First-principles data

Calculations on the Ta_{Si} defect in Pd2Si (P-62m) (the lowest of the inequivalent sites) with PBEsol on r2SCAN geometries (remark: not checked against measurements) yield a solution energy of Ta relative to bulk Ta and bulk Si of 2.01 eV.
With ωB97M-V/SMD//B3LYP-D4, we obtain for the intermediate in the aqueous cleavage of the Sn-N bond of Sn(OH)3-NHSn(OH)3 (a cluster model of the oxidised surface of a nitride of Sn) by H3PO4 (3 further explicit waters, etchant at 1 mol/L, a path on which the metal first binds the new group; at this point: with the bond whole and a new group other than water on the metal) a Wiberg bond order (WBO) of the tin–nitrogen bond to the leaving group of 0.52.
Calculations on F on O's site next to La on Zr's site in ZrSiO4 (I41/amd) (charge +1, spin 1/2, about C1 symmetry, nucleus: O with 1 Si at 1.60 Å, 1 Zr at 2.14 Å and 1 La at 2.45 Å, 2.43 Å from the atom with the most spin) with r2SCAN on HSE06 geometries (remark: the defect's images may have set the spin's place; in a test radical the isotropic part was over 25% off the all-electron value) yield an isotropic hyperfine interaction with the oxygen-17 nucleus of -9.75 MHz and a ¹⁷O dipolar hyperfine coupling T (A∥ = a_iso + 2T) of -16.9 MHz.
Calculations on the Sn_{Ge} defect in Ge4SeS3 (P-1) (an ordered alloy, on the 2i site with 3 S neighbours at a mean 2.44 Å, with the pure elements as reservoirs) with r2SCAN+rVV10 with HSE06 band edges (remark: not checked against measurements) yield an E_form (EF at midgap) of -0.48 eV and a thermodynamically stable charge state at EF = E_VBM + Eg/2 of 0.00 e.
Calculations on SiO on Si-precovered (17.7 nm⁻²), Si-terminated Mo3Si(110) (1.35 nm² cell) with RPBE//rev-vdW-DF2 (remark: the same calculation in rev-vdW-DF2 missed its lab check on clean surfaces; the surface itself rearranges; the search may have missed a lower arrangement of the layer) yield a surface binding energy of the adsorbate, Eb (negative if bound) of -2.22 eV and a ΔE_ads relative to the clean surface (positive = weaker adsorption) of -0.06 eV.
With DFT (r2SCAN), we obtain for NiAl3 (Pnma) (cementite-type structure, axes c < a < b, in shear on (110) along [001], other stresses relaxed) a stored elastic energy under 1.4% shear deformation of 0.7 meV atom⁻¹, a stored elastic energy under 3.5% shear deformation of 4.6 meV atom⁻¹, a stored elastic energy under 7% shear deformation of 17.9 meV atom⁻¹, a stored elastic energy under 8.8% shear deformation of 27.2 meV atom⁻¹, a stored elastic energy under 10.5% shear deformation of 38.0 meV atom⁻¹ and a stored elastic energy under 12.2% shear deformation of 50.1 meV atom⁻¹.
With DFT (r2SCAN), we obtain for a Zn atom (bonded to 5 O; 3.04 Å from the defect) at an O vacancy (charge +2; the missing O was bonded to 2 Ga and 1 Zn; nearest metals Zn at 2.8 Å, Ga at 2.9 Å, Ga at 3.0 Å, Zn at 3.0 Å and Ga at 3.3 Å) in amorphous gallium-zinc oxide (1:2 Ga:Zn) (remark: such values missed their lab check; a learned potential made the glass; includes a lasting rearrangement of the glass; the sign means little, as η is near 1) a C_Q(⁶⁷Zn) of 16.0 MHz and an electric field gradient asymmetry parameter of 0.97.
With HSE06 on r2SCAN+rVV10 geometries, we obtain for polar orthorhombic (Pca21) HfO2 with Ce on 12.5% of the cation sites ((111) film at 0% biaxial strain, one quasi-random Hf28Ce4O64 cell, uniform polarization reversal through the tetragonal structure) a calculated energy gap (at the transition state) of 4.05 eV.